Calculated properties

When the reaction Sc(Me-amd)Cp2* → Sc(CH3NC(CH3)NCH2)Cp2* + H* on Al/Sc-terminated Al3Sc(111) precovered with 2.5 CH3CH(CH2)CH3 per nm² (2.03 nm² cell, Me-amd: N,N'-dimethylacetamidinate) is calculated with r2SCAN+rVV10//rev-vdW-DF2 (remark: the same calculation in rev-vdW-DF2 missed its lab check on clean surfaces' barriers), the activation barrier from the adsorbed reactant is 1.43 eV and the energy of the transition state less that on the clean surface, both relative to the gas is 0.02 eV.